With MACE-MPA-0 (machine-learned potential), we obtain for monoclinic Cu2InAlO4 (P2/m, #10) a formation energy per atom of -1.7 eV per atom.
With r2SCAN, we obtain for tetragonal InPt5Pd2 (I4/mmm, #139) a formation energy per atom of -0.2 eV per atom.
With PET-OMAD-S (machine-learned potential), we obtain for hexagonal Mo2Al2C (P63/mmc, #194) a formation energy per atom of -0.2 eV per atom.
Calculations on V9Ir (C2/m) with vdW-DF-C09 (remark: doubtful: it includes the strain energy of another functional's geometry) yield a formation energy per atom of -0.2 eV per atom.